Computed values

Crystal  Case  Theory  Remark  Result
c-HfO2 (111) slab in vacuum (Fm-3m, 5 cation layers)  H2O coverage of 4 per 44 Å² on each side  r2SCAN on r2SCAN+rVV10 geometries  not checked against measurements; the film left that phase as it relaxed, and what it became depends on the search  slab energy in excess of the bulk crystal and free H2O at 0 K, divided by the total area of both surfaces -0.659 J m-2; E_form from bulk monoclinic P21/c and free molecular H2O at 0 K 52.2 meV per cation
isolated slab with 5 metal-atom layers built from bulk ferroelectric Pca21 ZrO2 in the (111) orientation  P ∥ c, 1 HF(ads) per face, 46 Å² cell  r2SCAN+rVV10  not checked against measurements; includes the effect of the field from its faces' net charge; it may have no barrier to the lower form; only metastable  slab energy in excess of the bulk crystal and free HF at 0 K, divided by the total area of both surfaces 0.850 J m-2; E_form from bulk monoclinic P21/c and free molecular HF at 0 K 277.4 meV per cation; mean HF uptake energy per molecule, relative to the adsorbate-free film (negative if downhill) -2.111 eV; energy relative to the most stable structure found for this film 28 meV per cation
isolated slab with 5 metal-atom layers built from bulk ferroelectric Pca21 Hf0.5Zr0.5O2 in the (111) orientation  polar axis along c, alternating Hf and Zr planes, 2 OH⁻ adsorbed on the positive surface and 2 H⁺ on the negative surface per 45 Å² cell  LDA on r2SCAN+rVV10 geometries  not checked against measurements; includes the effect of the field from its faces' net charge; it may have no barrier to the lower form; only metastable  slab energy in excess of the bulk crystal and free H2O at 0 K, divided by the total area of both surfaces 0.829 J m-2; E_form from bulk monoclinic P21/c and free molecular H2O at 0 K 278.1 meV per cation; ΔE per surface charge pair added by H2O uptake, vs. the bare slab (negative if favorable) -2.157 eV